Crystal, Space group, Functional, Remark, Formation energy [eV/atom]
ordered Ba0.5Sr0.5ZrO3, Fm-3m, DFT (PBE), doubtful: it includes the strain energy of another functional's geometry, -3.2